Calculated properties

compound & case & functional & remark & result \\
\hline
amorphous Al2O3 surface with an OH density of 7.2 nm⁻² & reaction O-H* + MoF6 → O-MoF5* + HF at a full inhibitor layer of butylphosphonic acid (bound by BuPO3H2 + OH* → PC4H10O3* + H2O; 5.4 per nm²), surface cell area 1.11 nm², p = 10 Pa & transition-state theory on rev-vdW-DF2//r²SCAN+rVV10 & not checked against measurements; from a constrained structure, not a true saddle; one patch of a glass that a learned potential made; the final products' energy is unknown; the reference layer relaxed to a lower form; the slab has a lower form; with estimated vibrations & log10 of the site-normalized net reaction rate in s⁻¹ at 250 °C, with competing channels neglected -50.6; log10 of the site-normalized net reaction rate in s⁻¹ at 400 °C, with competing channels neglected -39.5; log10 of the site-normalized net reaction rate in s⁻¹ at 550 °C, with competing channels neglected -32.4 \\
methylated amorphous SiO2 (a model of SiOCH), with 2.8 Si-CH3 and 1.4 OH per nm², carrying the product of O-H* + Mo(C6H6)2 → O-Mo(C6H6)(C6H6·H)* & reaction Mo(C6H6)(C6H6·H)* + H2 → Mo(C6H6·H)(H2)* + C6H6 (with the co-reactant's H-H bond parted), surface cell area 1.45 nm², p = 10 Pa & transition-state theory on optB88-vdW//r²SCAN+rVV10 & not checked against measurements; a lower path may exist; one patch of a glass that a learned potential made; the adsorbed product is no minimum; the slab may have a lower form & log10 of the site-normalized net reaction rate in s⁻¹ at 150 °C, with competing channels neglected -5.4; log10 of the site-normalized net reaction rate in s⁻¹ at 250 °C, with competing channels neglected -3.7; log10 of the site-normalized net reaction rate in s⁻¹ at 350 °C, with competing channels neglected -2.5; log10 of the site-normalized net reaction rate in s⁻¹ at 450 °C, with competing channels neglected -1.6 \\
TiN(100) (clean surface) & reaction [C4H7O]* + Mo(CO)6 → [C4H7O]Mo(CO)5* + CO at a full inhibitor layer of butanal (bound by butanal → C4H7O* + ½ H2; 5.6 per nm²), simulation cell cross-section 1.78 nm² & rev-vdW-DF2//r²SCAN+rVV10 & not checked against measurements & energy change of reaction from isolated reactants to adsorbed products 2.05 eV \\
amorphous HfO2 surface with an OH density of 6.7 nm⁻² & reaction C6H15OSi* + H2O → C6H16OSi + OH* at a full inhibitor layer of butyl(dimethylamino)dimethylsilane (bound by SiMe2(nBu)(NMe2) + H* → SiC6H15* + C2H7N; 2.5 per nm²), surface cell area 1.19 nm², p = 10 Pa & transition-state theory on r²SCAN+rVV10 & this method missed its lab check on layers' densities and losses; crowded by its periodic images; one patch of a glass that a learned potential made; other bonds change too & log10 of the rate constant of the reverse reaction in s⁻¹ at 250 °C 11.9 \\
hydroxylated wz-ZnO(0001) slab with a bridging OH surface density of 5.6 nm⁻² & reaction HfCl4 → HfCl3* + Cl* at a full inhibitor layer of butanethiol (bound by BuSH + OH* → C4H9S* + H2O; 5.5 per nm²), less one molecule per cell,, simulation cell cross-section 1.44 nm² & rev-vdW-DF2//r²SCAN+rVV10 & not checked against measurements; in the adsorbed product the ligand only bridges to the surface; other bonds change too; the polar slab has an unscreened field & energy change of reaction from isolated reactants to adsorbed products -0.95 eV \\
bare tungsten(110) & reaction MoCl5 → MoCl4* + Cl* at a full inhibitor layer of 1,2-ethanedithiol (bound by ethanedithiol → C2H5S2* + ½ H2; 3.4 per nm²), less one molecule per cell,, surface cell area 1.48 nm², p = 10 Pa & transition-state theory on rev-vdW-DF2//r²SCAN+rVV10 & not checked against measurements; an unconfirmed saddle; other bonds change too; the inhibitors move aside, over an unknown barrier; with estimated vibrations & Arrhenius activation energy for reaction from the adsorbed state (400 °C) 0.19 eV; log10[k(400 °C)/s⁻¹] for the adsorbed precursor state reacting 11.8; log10 of the rate constant of the reverse reaction in s⁻¹ at 400 °C 8.7; log10 of the forward rate per site in s⁻¹ at 400 °C, ignoring the reverse reaction 4.1 \\
bare Mo(110) & reaction [C4H7O]* + MoF6 → F* + [C4H7O]MoF5* at a full inhibitor layer of butanal (bound by butanal → C4H7O* + ½ H2; 5.9 per nm²), 1.54 nm² cell, gas at 10 Pa & transition-state theory on rev-vdW-DF2//r²SCAN+rVV10 & not checked against measurements; each molecule is taken to wait as the bound ion; from a constrained structure, not a true saddle; other bonds change too; the adsorbed precursor is ionized, so this holds only at about one per cell; the top may be a constrained point on the way into the layer; with estimated vibrations & log10[k(400 °C)/s⁻¹] for the adsorbed precursor state reacting -1.2 \\
O-precovered Ru(0001) (θ = 0.25 ML, hcp hollows, 2×2 structure) & tricarbonyl(trimethylenemethane)ruthenium adsorbed on a full inhibitor layer of aniline (bound by aniline → C6H6N* + ½ H2; 4.0 per nm²), surface cell area 1.76 nm², p = 10 Pa & transition-state theory on r²SCAN+rVV10 & not checked against measurements; with estimated vibrations & log10 of the equilibrium fractional coverage by the intact molecule at 250 °C, ignoring reactions -9.3 \\
β-Si3N4(0001) with 6.0 OH and 6.0 NH per nm², carrying the product of O-H* + MoCp2H2 → O-MoH(C5H5)2* + H2 & reaction MoH(C5H5)2* + H2 → MoH2(C5H5)* + CpH, 1.50 nm² cell & HSE06-D3(BJ)//r²SCAN+rVV10 & not checked against measurements; the slab has a lower form & activation barrier from the adsorbed state 2.28 eV; transition-state energy relative to the separated reactants 2.19 eV; overall reaction energy, separated reactants to separated products 1.49 eV \\
bare copper(111) & reaction [C2H2N3]* + Ru(EtCp)2 → EtCp* + [C2H2N3]Ru(EtCp)* (Ru(EtCp)2 = bis(ethylcyclopentadienyl)ruthenium) at a full inhibitor layer of 1,2,4-triazole (bound by triazole → C2H2N3* + ½ H2; 5.4 per nm²), surface cell area 1.48 nm², p = 10 Pa & transition-state theory on r²SCAN+rVV10 & not checked against measurements; from a constrained structure, not a true saddle; its electronic state is in doubt; with estimated vibrations & log10 A (s⁻¹), reaction from the adsorbed state, 250 °C 13.9; log10[k(250 °C)/s⁻¹] for the adsorbed precursor state reacting -26.0 \\
H-terminated Si(100)-(2×1), one H per surface dimer atom & reaction MoO2(acac)2 → MoO2(acac)* + acac* (opening one of the surface's Si-Si bonds; MoO2(acac)2 = bis(acetylacetonato)dioxomolybdenum), surface cell area 2.36 nm², p = 10 Pa & transition-state theory on optB88-vdW//r²SCAN+rVV10 & r2SCAN+rVV10 missed its lab check on sticking probabilities; a higher saddle may lie on the way; an unconfirmed saddle; other bonds change too; the product can fall back, so it assumes a further step that takes 1 s; with estimated vibrations & log10 of the site-normalized net reaction rate in s⁻¹ at 150 °C, with competing channels neglected -11.0; log10 of the site-normalized net reaction rate in s⁻¹ at 250 °C, with competing channels neglected -11.7; log10 of the site-normalized net reaction rate in s⁻¹ at 350 °C, with competing channels neglected -12.3; log10 of the site-normalized net reaction rate in s⁻¹ at 450 °C, with competing channels neglected -12.8 \\
bare platinum(111) & reaction Hf(NMe2)4 → C8H23HfN4* + H* (by C-H scission; Hf(NMe2)4 = tetrakis(dimethylamido)hafnium) at a full inhibitor layer of pyridine (bound by pyridine → C5H4N* + ½ H2; 4.2 per nm²), surface cell area 1.67 nm², p = 10 Pa & transition-state theory on optB88-vdW//r²SCAN+rVV10 & not checked against measurements; a product has no bond to the surface, and might desorb; assumes that the H is carried off; no saddle was found; the inhibitors move aside, over an unknown barrier; the products lie above the transition state; with estimated vibrations & log10 of the site-normalized net reaction rate in s⁻¹ at 150 °C, with competing channels neglected -13.0; log10 of the site-normalized net reaction rate in s⁻¹ at 250 °C, with competing channels neglected -11.5; log10 of the site-normalized net reaction rate in s⁻¹ at 350 °C, with competing channels neglected -10.4 \\
w-CoO(0001) with a bridging OH density of 5.7 × 10¹⁴ cm⁻² (Co native oxide model) & MoCl5 adsorbed on a full inhibitor layer of butylphosphonic acid (bound by BuPO3H2 → PC4H10O3* + H*; 2.8 per nm²), simulation cell cross-section 1.40 nm² & r²SCAN+rVV10 & - & minimum Cl(molecule)–H(inhibitor) distance 1.98 Å; minimum Mo(molecule)–O(inhibitor) distance 2.13 Å; precursor Mo height relative to the top of the undisturbed layer (highest heavy atom) -1.9 Å; Bader net charge of the adsorbate -0.77 e \\